First-principles data

Compound & Space group & Case & Functional & Remark & Result \\
\hline
BaAgSeF & P4/nmm & Vac_F & DD-RSH-CAM & - & transition level above valence band (+1/0) 2.59 eV; transition level below conduction band (+1/0) 0.43 eV \\
Ba2CaAl2As4 & C2/m & Vac_Ca & r2SCAN+rVV10 with HSE06 band edges & further charges may be stable & transition level above valence band (+2/0) 0.15 eV; transition level below conduction band (+2/0) 0.68 eV; transition level above valence band (0/-2) 0.50 eV; transition level below conduction band (0/-2) 0.34 eV \\
2H-MoS2 & P6_3/mmc & Vac_S & r2SCAN+rVV10 with HSE06 band edges & - & transition level above valence band (0/-1) 0.96 eV; transition level below conduction band (0/-1) 0.51 eV \\
cubic CaF2 & - & Y_Ca–Vac_Ca pair & PBE0 & - & transition level above valence band (0/-1) 1.92 eV \\